Simulation summary

## Nb₅Ru₆Pt(001) (No. 71), 6.3 Å thick layer
HISS results
work function: 4.81 eV

## PdAu, thin film exposing the (100) face, ~9 Å thick ({0001} of the parent hexagonal lattice), outermost Au replaced by Cu
DFT (PBEsol) results
work function: 5.05 eV